compound & symmetry & theory & formation energy from the elements [eV/atom] \\
\hline
MgTiZn2 & P4/mmm & r²SCAN & -0.17 \\
La₃Sn & I4/mmm, #139 & r²SCAN & -0.52 \\